DFT results

## orthorhombic Sr2MgRh4Ge3 (C222), Ga at the Ge position (GaGe) (4-fold site), on 1 of 9 sublattice sites
DFT (PBEsol) results
density of states within about 0.4 eV of the Fermi level: 0.408 states/eV per atom

## Y4Au3Al (Pmm2)
HSE06 hybrid DFT results
density of states within about 0.4 eV of the Fermi level: 0.666 states/eV per atom

## rhombohedral SrLa3Rh8 (R3m), neutral La-site vacancy (VLa) (next to 1 La, 12 Rh and 3 Sr), 36-atom host supercell
BEEF-vdW results
density of states within about 0.4 eV of the Fermi level: 0.913 states/eV per atom

## trigonal TiTa5Al2C4 (P3m1)
r2SCAN+SOC results
density of states within about 0.4 eV of the Fermi level: 0.273 states/eV per atom

## triclinic Ti4Ir3 (P-1), neutral Ir-site vacancy (VIr) (site 3 of 3), 28-atom host supercell
r2SCAN meta-GGA results
density of states within about 0.4 eV of the Fermi level: 0.761 states/eV per atom

## cubic MgGa12 (Im-3), neutral H in an interstitial position (H_i), 26-atom host supercell
OFR2 results
density of states within about 0.4 eV of the Fermi level: 0.370 states/eV per atom

## tetragonal La2ZnO2 (I4/mmm), S at the O position (SO), on 1 of 10 sublattice sites
HSE12s results
density of states within about 0.4 eV of the Fermi level: 0.380 states/eV per atom

## monoclinic NbMo3S3Se5 (Cm), neutral Se-site vacancy (VSe) (site 5 of 5), 24-atom host supercell
GFN1-xTB (tight binding) results
remark: doubtful: it relaxed to a cell whose proportions differ from the given one's by over 8%
density of states within about 0.4 eV of the Fermi level: 0.463 states/eV per atom

## tetragonal ZnAl (P4/nmm), neutral C in an interstitial position (C_i), 32-atom host supercell
MN15-L results
remark: doubtful
density of states within about 0.4 eV of the Fermi level: 0.290 states/eV per atom

## Nb2Se3Te (P-6m2), neutral Te-on-Se antisite (site 1 of 3), 36-atom cell
r2SCAN+SOC results
density of states within about 0.4 eV of the Fermi level: 0.764 states/eV per atom

## orthorhombic La2CuAuIn6 (Amm2)
BEEF-vdW results
density of states within about 0.4 eV of the Fermi level: 0.435 states/eV per atom
energy of mixing from LaCuIn3 and LaAuIn3 in the I4mm structure: 3.619 meV/atom

## MgZr3Ti2 (P4/mmm), Ag substituting for Mg, 1 in 4
r2SCAN+rVV10 results
density of states within about 0.4 eV of the Fermi level: 1.076 states/eV per atom

## tetragonal Pd3AgCu2 (P4/mmm), neutral Ag-on-Cu antisite (AgCu), 24-atom host supercell
rev-vdW-DF2 results
density of states within about 0.4 eV of the Fermi level: 1.031 states/eV per atom

## tetragonal Au14AgAl (P4/mmm), neutral Ag-on-Au antisite (AgAu) (site 4 of 5), 32-atom host supercell
TM results
density of states within about 0.4 eV of the Fermi level: 0.300 states/eV per atom

## tetragonal Ca2MgZn4Al3 (P-4m2)
HSE06 hybrid DFT results
density of states within about 0.4 eV of the Fermi level: 0.360 states/eV per atom

## romarchite (SnO), Y at the Sn position (YSn), on 1 of 16 sublattice sites
DFT (PBEsol) results
density of states within about 0.4 eV of the Fermi level: 0.111 states/eV per atom

## monoclinic TaNb5As2P4 (Cm), neutral O in an interstitial position (O_i), 36-atom host supercell
r2SCAN+D3(BJ) results
density of states within about 0.4 eV of the Fermi level: 0.235 states/eV per atom

## hexagonal IrB3 (P6_3/mmc), neutral Ir-site vacancy (VIr), 32-atom host supercell
r2SCAN+D3(BJ)+SOC results
density of states within about 0.4 eV of the Fermi level: 0.290 states/eV per atom

## rhombohedral BaSrPtZn (R3m), Ca at the Sr position (CaSr), on 1 of 7 sublattice sites
AM05 results
density of states within about 0.4 eV of the Fermi level: 0.594 states/eV per atom

## rhombohedral YRhAl4Ge2 (R-3m)
r2SCAN meta-GGA results
density of states within about 0.4 eV of the Fermi level: 0.243 states/eV per atom

## triclinic Ag3PtAu4Al8 (P1)
HSE06 hybrid DFT results
remark: doubtful
density of states within about 0.4 eV of the Fermi level: 0.184 states/eV per atom

## orthorhombic TiMoNi2Al4 (Pmm2), Nb at the Mo position (NbMo), on 1 of 4 sublattice sites
HISS results
density of states within about 0.4 eV of the Fermi level: 0.370 states/eV per atom

## monoclinic Mo3ReS7Te (Pm)
r2SCAN+rVV10 results
density of states within about 0.4 eV of the Fermi level: 0.243 states/eV per atom
spin polarisation near the Fermi level: 11.07 %
largest spin moment on one atom: 0.301 μB

## α-W, substitutional Ta (TaW), on 1 of 32 sublattice sites
optB88-vdW results
density of states within about 0.4 eV of the Fermi level: 0.520 states/eV per atom

## cubic MgScZnIn (F-43m), Au at the Mg position (AuMg), on 1 of 8 sublattice sites
DFT (PBEsol) results
density of states within about 0.4 eV of the Fermi level: 0.376 states/eV per atom

## tetragonal MgSn3 (I4/mmm), neutral Sn-site vacancy (VSn) (site 2 of 2), 32-atom host supercell
DFT (PBEsol) results
density of states within about 0.4 eV of the Fermi level: 0.512 states/eV per atom

## Zr3Ta5C8 (Cm), neutral Ta vacancy (site 2 of 5), 48-atom cell
HSE03 results
density of states within about 0.4 eV of the Fermi level: 0.208 states/eV per atom

## Ti2Ta2C3 (P-1)
MS-PBEl results
density of states within about 0.4 eV of the Fermi level: 0.326 states/eV per atom

## monoclinic Y2CuS (P2_1/m)
r2SCAN meta-GGA results
density of states within about 0.4 eV of the Fermi level: 0.528 states/eV per atom

## tetragonal CrPt4 (I4/m)
vdW-DF2 results
density of states within about 0.4 eV of the Fermi level: 1.335 states/eV per atom
spin polarisation near the Fermi level: 27.57 %
largest spin moment on one atom: 2.770 μB

## NbIr (P4/mmm), Cd substituting for Nb, 1 in 16
r2SCAN+SOC results
density of states within about 0.4 eV of the Fermi level: 0.805 states/eV per atom

## rhombohedral Ni3Au3Te8 (R-3m), Cu at the Au position (CuAu) (6-fold site), on 1 of 6 sublattice sites
WC results
density of states within about 0.4 eV of the Fermi level: 0.646 states/eV per atom